Simulation summary

## Ta2NbVO10 (Amm2), neutral O vacancy (site 1 of 6), 28-atom cell
HSE06 results
largest displacement of a host atom: 0.566 angstrom

## Cd3S2Se (Immm), neutral point defect O_i, supercell of 30 atoms
r2SCAN results
largest displacement of a host atom: 0.700 angstrom

## Ni2Pd2TiZr2As4 (P1), neutral point defect Ni_i, supercell of 33 atoms
r2SCAN results
largest displacement of a host atom: 0.062 angstrom

## ZnCd5S2Se4 (Cm), neutral point defect S_i, supercell of 36 atoms
r2SCAN results
largest displacement of a host atom: 1.256 angstrom